First-principles data

According to GGA-PBEsol, V(P)⁰ (7-fold site) in Ca₂Mg₂CuP₃ (space group P6₃/mmc) (48-atom cell) (remark: doubtful: the moment doesn't fit the electron count, so bands are partly filled on this k-mesh) has a calculated largest spacing between adjacent energy levels near the Fermi level of 0.371 eV and a calculated electronic gap between occupied and empty levels of 0.000 eV.

According to HSE, RbSr₂O₆I (space group R3̄) has a calculated largest spacing between adjacent energy levels near the Fermi level of 4.630 eV and a calculated electronic gap between occupied and empty levels of 4.630 eV.

According to HSE, Au(Ag) in Cs₃KAg₂Sb₂ (space group Pm) (1 in 8) has a calculated largest spacing between adjacent energy levels near the Fermi level of 1.612 eV and a calculated electronic gap between occupied and empty levels of 1.612 eV.

At the HSE level, Sb(Cu) in ilmenite-type CuVO₃ (space group R3̄) (1 in 8) (remark: doubtful) shows a calculated largest spacing between adjacent energy levels near the Fermi level of 0.521 eV and a calculated electronic gap between occupied and empty levels of 0.000 eV.